1. amorphous InGaZnO₄ with a low mass density of 5.53 g cm⁻³, Zn atom (bonded to 4 O; 3.65 Å from the defect) at interstitial H (charge -1; as a hydroxyl; nearest metals Zn at 2.4 Å, Zn at 2.6 Å, In at 2.8 Å, Zn at 3.2 Å and In at 3.3 Å): r²SCAN (remark: not checked against measurements; a learned potential made the glass; metals trap two of the electrons, and in HSE06 such forms are almost never as stable as charge +1; without the cell's charged background, about 0.2 eV higher per unit of positive charge; with the core hole its sign may differ) initial-state zinc 1s core-electron binding energy minus its mean value in the film without defects 0.17 eV, Zn 1s BE shift (initial state only, same atom, defective minus pristine) -0.01 eV
2. amorphous SiO₂ with 4.1 OH/nm², reaction O-H* + Si(NCO)4 → O-Si(NCO)3* + HNCO, 1.45 nm² supercell, gas pressure 10 Pa: transition-state theory on HSE06-D3(BJ)//r2SCAN+rVV10 (remark: r2SCAN+rVV10 missed its lab check on sticking probabilities; one patch of a glass that a learned potential made; the slab has a lower form) log10(k_rev/s⁻¹) at 250 °C 0.5, log10 of the reaction probability per surface collision at 250 °C -9.6